crystal  symmetry  functional  result
triclinic CaNbO₄  P1̄  r2SCAN  effective mass of holes at 38° to the ab-plane normal 2.1 m_0; hole effective mass mh* at 34° from [100] 22 m_0
Cu4AlSi  Cmcm  r2SCAN  average QTAIM atomic volume of Cu 13.4 Å^3; average QTAIM atomic volume of Al 9.3 Å^3; average QTAIM atomic volume of Si 13.7 Å^3
tetragonal MgHfPd₆  P4/mmm  r2SCAN  Vzz at the Mg nucleus 0.15 ×10²¹ V/m²; EFG asymmetry parameter η at the Mg site 0.00; modulus of the magnesium nuclear quadrupole coupling e²Qq/h 0.730 MHz; highest ν_NQR(Mg) 0.219 MHz; Vzz at the Hf nucleus -1.46 ×10²¹ V/m²; EFG asymmetry parameter η at the Hf site 0.00
triclinic CuCoP₂O₇  P1  r2SCAN+U  per-atom electron population of the occupied Cu(3d) states 9.2; centre of gravity of the occupied Cu 3d states with respect to the top of the valence band -1.89 eV; per-atom electron population of the occupied Co(3d) states 7.2; centre of gravity of the occupied Co 3d states with respect to the top of the valence band -2.40 eV; per-atom electron population of the occupied P(3p) states 1.1; centre of gravity of the occupied P 3p states with respect to the top of the valence band -6.40 eV
orthorhombic Sr₂Ir₂Al  Immm  r2SCAN  spectral extent of optical hyperbolicity 0.00 eV; average interband dielectric loss factor ε″ over the 800–2500 nm band 18
rhombohedral BaAg₆In₁₂  R3̄m  r2SCAN  Vzz at the Ba nucleus -5.93 ×10²¹ V/m²; EFG asymmetry parameter η at the Ba site 0.00; modulus of the barium nuclear quadrupole coupling e²Qq/h 33.8 MHz; highest ν_NQR(Ba) 16.9 MHz
Na2Co(HPO3)2  P212121  r2SCAN+U  hole effective mass along the a axis 6.2 m_0
RbCuAmS3  Cmcm  r2SCAN+rVV10  distance between the nearest copper and sulfur atoms 2.27 Å; distance between the nearest americium and sulfur atoms 2.69 Å; distance between the nearest rubidium and sulfur atoms 3.31 Å
orthorhombic Y₃GaSe₆  Cmc2₁  r2SCAN+rVV10 shifted to the HSE06 gap  index of refraction along a at a wavelength of 589 nm 2.85; refractive index along the b axis at 589 nm 2.78; refractive index nc at 589 nm 2.85
monoclinic Y₆PtTe₅  C2/m  r2SCAN+rVV10  shear modulus 35.3 GPa; elastic modulus 86.6 GPa; lateral contraction ratio ν 0.23; volumetric mass density 6.52 g/cm³; hydrostatic bulk modulus 53.1 GPa; AU 0.57
hexagonal ScRh₃B₂  P6/mmm  r2SCAN  Re εr at 633 nm wavelength -0.16; imaginary dielectric function ε2(633 nm) 18
TiRhBi  F-43m  HSE06  calculated bandgap 1.28 eV
K2BaPbF8  P2/m  r2SCAN  ΔHf -2.97 eV/atom
tetragonal BaAc₂BeS₅  I4/mcm  r2SCAN  ΔHf -2.25 eV/atom
tetragonal In₂Ga₉Al  P4/mmm  r2SCAN  reflectance at 450 nm 89 %; reflectance at 550 nm 89 %; reflectance at 633 nm 89 %; reflectance at 650 nm 88 %
triclinic Ca₂As₂O₇  P1̄  r2SCAN  ΔHf -2.28 eV/atom